Q: What does GGA-PBE give for NbVCSn in P3m1 (at 12 GPa)?
A: The density of states within about 0.2 eV of the Fermi energy is 0.731 states/eV per atom, the degree of spin polarisation around EF is -5.66 % and the largest atomic spin magnetic moment is 0.535 μ_B.

Task: estimate the r2SCAN+rVV10 result for rhombohedral GeVCSn in #160 (under an applied pressure of 8 GPa) (remark: doubtful: the average over energy may be far from the value at the Fermi level itself, and can even change the other way).
Answer: density of states within about 0.2 eV of the Fermi energy 0.491 states/eV per atom

Task: estimate the r²SCAN result for hexagonal VC₂ in #191 (using the VB₂ cell parameters).
Answer: density of states within about 0.2 eV of the Fermi energy 0.736 states/eV per atom, degree of spin polarisation around EF 46.98 % and largest atomic spin magnetic moment 0.967 μ_B

Q: What does GGA-PBEsol give for orthorhombic Sn₂NiAg₅ in #25 (shear strain of +4.5% between the [001] and [010] directions)?
A: The density of states within about 0.2 eV of the Fermi energy is 0.350 states/eV per atom, the ΔE vs. the undeformed cell is 2.368 meV/atom and the tangential stress is 1.006 GPa.

Q: What does PBE+D3 give for trigonal GaInBAs₃ in #156?
A: The density of states within about 0.2 eV of the Fermi energy is 0.051 states/eV per atom.

Task: estimate the r²SCAN result for tetragonal Co₆FeMn in #123.
Answer: density of states within about 0.2 eV of the Fermi energy 0.687 states/eV per atom, degree of spin polarisation around EF -28.68 % and largest atomic spin magnetic moment 2.914 μ_B

Task: estimate the LDA (VWN) result for tetragonal AuSbSe₂ in #99 (remark: doubtful).
Answer: density of states within about 0.2 eV of the Fermi energy 0.275 states/eV per atom

Q: What does GGA-PBEsol give for tetragonal PtAu in #123?
A: The density of states within about 0.2 eV of the Fermi energy is 0.810 states/eV per atom, the average electron speed at the Fermi level is 4.981 10⁵ m/s, the Hill-averaged shear modulus GH is 39.97 GPa, the modulus of elasticity (Hill average) is 113.3 GPa, the C11 is 316.3 GPa and the C12 is 173.3 GPa.

Q: What does GGA-PBE give for Li2HgSn in F-43m (remark: doubtful)?
A: The density of states within about 0.2 eV of the Fermi energy is 0.118 states/eV per atom.

Q: What does DFT-LDA give for trigonal ReSeTe in #164?
A: The density of states within about 0.2 eV of the Fermi energy is 0.738 states/eV per atom.

Q: What does SCAN give for HfMo4CN4 in Imm2?
A: The density of states within about 0.2 eV of the Fermi energy is 0.464 states/eV per atom.

Task: estimate the PW91 result for Heusler Co₂MnSi in #225 (using the MnCo₂Ge cell parameters).
Answer: density of states within about 0.2 eV of the Fermi energy 0.312 states/eV per atom, average electron speed at the Fermi level 5.111 10⁵ m/s, degree of spin polarisation around EF 99.38 % and largest atomic spin magnetic moment 3.114 μ_B
Experimentally, unstrained Co2MnSi (Heusler, Fm-3m) has an ordered moment of 3.57 μB (for Mn).

Q: What does DFT-LDA give for orthorhombic InCuAsCl in #24 (-1% biaxial strain parallel to (100)) (remark: doubtful)?
A: The density of states within about 0.2 eV of the Fermi energy is 0.019 states/eV per atom.

Task: estimate the DFT-LDA result for orthorhombic HfZrSiGe in #25.
Answer: density of states within about 0.2 eV of the Fermi energy 0.385 states/eV per atom

Q: What does r²SCAN give for orthorhombic RhIr in #47 (uniaxially strained by -0.5% along [001])?
A: The density of states within about 0.2 eV of the Fermi energy is 1.075 states/eV per atom, the ΔE vs. the undeformed cell is 0.599 meV/atom and the axial stress under uniaxial loading (tensile positive) is -2.653 GPa.

Task: estimate the GGA-PBEsol result for cubic GaMn₃N in #221 (+1.6% (001) biaxial strain, out-of-plane dimension fixed).
Answer: density of states within about 0.2 eV of the Fermi energy 0.713 states/eV per atom, degree of spin polarisation around EF -29.76 %, largest atomic spin magnetic moment 1.048 μ_B, ΔE vs. the undeformed cell 10.07 meV/atom and average in-plane normal stress (+ tensile, − compressive) 9.442 GPa
In the lab, unstrained GaMn3N (cubic, Pm-3m) shows an ordered moment of 2.34 μB (for Mn, 4.2 K).